DFT results

InGaZnO4 (P2/m), Li on Zn's site, Ga and Zn ordered in rows, charge +1, spin 1, about C1 symmetry, nucleus: Li with 5 O at 1.90 to 2.30 Å, part of the defect, 1.97 Å from the atom with the most spin | HSE06 | smallest-magnitude principal value of the ⁷Li hyperfine tensor -0.26 MHz | A(⁷Li) principal value (middle in magnitude) -4.08 MHz | largest-magnitude principal value of the ⁷Li hyperfine tensor -5.17 MHz